{"compound": "ordered Hg0.5Zn0.5Se0.5Te0.5", "space_group": "#1", "system": "58% unlike-species pairs, P1 ordering", "method": "PBEsol", "configurational energy (Cc ordering taken as zero) [meV per atom]": 9.248}
{"compound": "InCuSeS", "space_group": "#5", "system": "50% unlike-species pairs, P1 ordering", "method": "LDA", "remark": "doubtful: it includes the strain energy of another functional's geometry", "configurational energy (Cc ordering taken as zero) [meV per atom]": 63.91}
{"compound": "Hg2MgS3", "space_group": "#8", "system": "Imm2 site ordering", "method": "r2SCAN+D4", "configurational energy (Cc ordering taken as zero) [meV per atom]": -0.004}